Computed values

bare W(110), reaction Hf(NMe2)4 → Hf(NMe2)3* + NMe2* (Hf(NMe2)4 = tetrakis(dimethylamido)hafnium) at a full inhibitor layer of chlorotrimethylsilane (bound by SiMe3Cl → SiC3H9* + Cl*; 2.0 per nm²), 1.48 nm² cell, gas at 10 Pa
functional: transition-state theory on optB88-vdW//r²SCAN+rVV10
remark: not checked against measurements; from a constrained structure, not a true saddle; the inhibitors move aside, over an unknown barrier; the top may be a constrained point on the way into the layer; with estimated vibrations
log10 of the rate constant of the reaction from the adsorbed state in s⁻¹ (250 °C): -1.3

amorphous HfO2 slab terminated by 6.7 F per nm², reaction MoCl5 → MoCl4* + Cl* at a full inhibitor layer of (dimethylamino)trimethylsilane (bound by SiMe3(NMe2) + F* → C2H6N* + SiC3H9F; 2.5 per nm²), surface cell area 1.19 nm², p = 10 Pa
functional: transition-state theory on optB88-vdW//r²SCAN+rVV10
remark: not checked against measurements; one patch of a glass that a learned potential made; the slab has a lower form; with estimated vibrations
log10 of the rate constant of the reaction from the adsorbed state in s⁻¹ (400 °C): 4.5

pristine Cu(111), reaction [C4H9S]* + Si(OH)(OtBu)3 → OH* + [C4H9S]Si(OtBu)3 (Si(OH)(OtBu)3 = tris(tert-butoxy)(hydroxy)silane) at a full inhibitor layer of butanethiol (bound by BuSH → C4H9S* + ½ H2; 6.1 per nm²), surface cell area 1.48 nm², p = 10 Pa
functional: transition-state theory on optB88-vdW//r²SCAN+rVV10
remark: not checked against measurements; a surface atom is drawn up, over an unknown barrier; an inhibitor lifts off the surface, over an unknown barrier; from a constrained structure, not a true saddle; with estimated vibrations
log10 of the rate constant of the reaction from the adsorbed state in s⁻¹ (250 °C): -26.7

(0001)-oriented β-Si3N4 surface functionalized with chlorine at 6.0 atoms/nm² and NH at 6.0 groups/nm², reaction N-H* + RuO4 → N-RuO3(OH)*, surface cell area 1.50 nm², p = 10 Pa
functional: transition-state theory on HSE06-D3(BJ)//r²SCAN+rVV10
remark: r2SCAN+rVV10 missed its lab check on sticking probabilities; with estimated vibrations
log10 of the rate constant of the reaction from the adsorbed state in s⁻¹ (250 °C): -20.1

methylated amorphous SiO2 (a model of SiOCH), with 2.8 Si-CH3 and 1.4 OH per nm², carrying the product of O-H* + Mo(PhEt)2 → O-Mo(PhEt)(PhEt·H)*, reaction Mo(PhEt)(PhEt·H)* + H2 → MoH(PhEt)(PhEt·H)* + H* (with that H on an atom that held the fragment), surface cell area 1.45 nm², p = 10 Pa
functional: transition-state theory on HSE06-D3(BJ)//r²SCAN+rVV10
remark: not checked against measurements; a lower path may exist; one patch of a glass that a learned potential made; the precursor's own reaction is doubtful; the slab may have a lower form; with estimated vibrations
log10 of the rate constant of the reaction from the adsorbed state in s⁻¹ (250 °C): -0.2

OH-terminated amorphous Al2O3 (7.2 OH nm⁻²), reaction WF6 → WF5* + F* at a full inhibitor layer of (dimethylamino)trimethylsilane (bound by SiMe3(NMe2) + H* → SiC3H9* + C2H7N; 2.7 per nm²), surface cell area 1.11 nm², p = 10 Pa
functional: transition-state theory on HSE06-D3(BJ)//r²SCAN+rVV10
remark: not checked against measurements; one patch of a glass that a learned potential made; the slab has a lower form; with estimated vibrations
log10 of the rate constant of the reaction from the adsorbed state in s⁻¹ (400 °C): 0.3

a-WO3 surface (4.1 OH nm⁻²) representing the native oxide of tungsten, reaction MoCl5 → MoCl4* + Cl* at a full inhibitor layer of 3-hexyne (bound by hexyne + H* → C6H11*; 2.7 per nm²), less one molecule per cell,, surface cell area 1.46 nm², p = 10 Pa
functional: transition-state theory on optB88-vdW//r²SCAN+rVV10
remark: not checked against measurements; one patch of a glass that a learned potential made; with estimated vibrations
log10 of the rate constant of the reaction from the adsorbed state in s⁻¹ (400 °C): 6.4

Si0.5Ge0.5(100)-(2×1) with the dangling bond of each dimer atom saturated by one H, reaction Si-H* + Hf(NEtMe)4 → Si-NEtMe* + HfH(NEtMe)3 (Hf(NEtMe)4 = tetrakis(ethylmethylamido)hafnium), surface cell area 1.22 nm², p = 10 Pa
functional: transition-state theory on optB88-vdW//r²SCAN+rVV10
remark: r2SCAN+rVV10 missed its lab check on sticking probabilities; a lower path may exist; crowded by its periodic images; one random arrangement of the alloy; with estimated vibrations
log10 of the rate constant of the reaction from the adsorbed state in s⁻¹ (250 °C): 4.2

pristine Ru(0001), reaction MeSO3H → CH3O3S* + H* (by C-H scission; MeSO3H = methanesulfonic acid), surface cell area 1.01 nm², p = 10 Pa
functional: transition-state theory on optB88-vdW//r²SCAN+rVV10
remark: r2SCAN+rVV10 missed its lab check on sticking probabilities; a lower, reacted state exists; with estimated vibrations
log10 of the rate constant of the reaction from the adsorbed state in s⁻¹ (250 °C): 6.8

hydroxylated monoclinic ZrO2(-111), with 4.5 bridging OH per nm², reaction MoO2(acac)2 → MoO2(acac)* + acac* (MoO2(acac)2 = bis(acetylacetonato)dioxomolybdenum), 1.33 nm² cell, gas at 10 Pa
functional: transition-state theory on ωB97M-V//r²SCAN+rVV10
remark: r2SCAN+rVV10 missed its lab check on sticking probabilities; a lower path may exist; includes a rearrangement of the surface; the saddle may be that of another motion; with estimated vibrations
log10 of the rate constant of the reaction from the adsorbed state in s⁻¹ (250 °C): 5.3

clean TiN (100) facet, reaction Mo(CO)6 → Mo(CO)5* + CO* at a full inhibitor layer of butanoic acid (bound by nPrCOOH → C4H7O2* + ½ H2; 5.6 per nm²), less one molecule per cell,, surface cell area 1.78 nm², p = 10 Pa
functional: transition-state theory on optB88-vdW//r²SCAN+rVV10
remark: not checked against measurements; from a constrained structure, not a true saddle; with estimated vibrations
log10 of the rate constant of the reaction from the adsorbed state in s⁻¹ (250 °C): -4.6

wurtzite CoO(0001) with 5.7 bridging OH per nm² (a model of native cobalt oxide), reaction O-[C6H11]* + Ru(EtCp)2 → O-Ru(EtCp)* + [C6H11]EtCp (Ru(EtCp)2 = bis(ethylcyclopentadienyl)ruthenium) at a full inhibitor layer of 3-hexyne (bound by hexyne + H* → C6H11*; 2.8 per nm²), surface cell area 1.40 nm², p = 10 Pa
functional: transition-state theory on HSE06-D3(BJ)//r²SCAN+rVV10
remark: not checked against measurements; from a constrained structure, not a true saddle; with estimated vibrations
log10 of the rate constant of the reaction from the adsorbed state in s⁻¹ (250 °C): -52.8

Mo native oxide, modeled as a-MoO3 with 4.1 OH/nm², reaction [C5H4N]H* + Hf(NMe2)4 → [C5H4N]Hf(NMe2)3* + HNMe2 (Hf(NMe2)4 = tetrakis(dimethylamido)hafnium) at a full inhibitor layer of pyridine (bound by pyridine → C5H4N* + H*; 2.0 per nm²), surface cell area 1.46 nm², p = 10 Pa
functional: transition-state theory on rev-vdW-DF2//r²SCAN+rVV10
remark: not checked against measurements; from a constrained structure, not a true saddle; its electronic state is in doubt; one patch of a glass that a learned potential made; with estimated vibrations
log10 of the rate constant of the reaction from the adsorbed state in s⁻¹ (250 °C): 9.7